DFT results

[vdW-DF3-opt2] TaTi3Ge2 (I4mm, tetragonal): computed band gap = 0.00 eV
[WC] RhSn2 (Fm-3m, cubic): wavenumber of the lowest-lying optical phonon at the Brillouin zone centre (negative if imaginary) = 141.6 cm^-1
[r2SCAN+rVV10] ordered WS0.25Se1.75 (P3m1, trigonal): heat of formation = -0.37 eV per atom
[r2SCAN meta-GGA] Pd2B (C2/m, monoclinic), in the Ni2B lattice: wavenumber of the lowest-lying optical phonon at the Brillouin zone centre (negative if imaginary) = 234.2 cm^-1
[r2SCAN meta-GGA] ThCdNAs (R-3m, rhombohedral): wavenumber of the lowest-lying optical phonon at the Brillouin zone centre (negative if imaginary) = 61.36 cm^-1
[GGA-PBEsol] RbCsPtF6 (P312, trigonal): isotropic shear modulus μ (Hill approximation) = 3.41 GPa, Young's modulus (Voigt–Reuss–Hill average) = 9.42 GPa, C11 = 28.03 GPa, C12 = 22.27 GPa, C13 = 6.70 GPa
[GGA-PBEsol] Ti2InAlC (P4/mmm): C33 = 254.8 GPa, C44 = 92.60 GPa, polarization-averaged intraband plasma energy = 3.727 eV, ħω_p,ab = 3.755 eV, unscreened plasma frequency along c = 3.670 eV, bulk resistivity × MFP, directional mean = 12.51 10⁻¹⁶ Ω m²
[r2SCAN+SOC] Ta2Nb2CN (Imm2, orthorhombic): heat of formation = -0.70 eV per atom